First-principles data

Formula & System & Theory & Remark & Result \\
\hline
a Si dangling bond (backed by two Ge and one O) near the interface of HfO2/SiO2 on Si0.75Ge0.25(001) strained to Si & 0.4 Å into the Si0.75Ge0.25 from interface 4, the lower (001) face of Si0.75Ge0.25 against SiO2, total charge 0, reaction: Si-H + H2O → Si-OH + H2 & HISS & one path at one site in one model; the molecule starts bonded to another atom; the products have a lower arrangement; not checked against measurements & energy change of the reaction (products minus reactants) 1.05 eV \\
benzene adsorbed on bare θ-TaN(0001), ending in Ta & intact molecule, surface coverage 1.12 nm^-2 & r²SCAN+rVV10 & this method missed its lab check; the surface is metastable, as it has a lower form & energy of adsorption, negative when adsorption is favorable -3.97 eV \\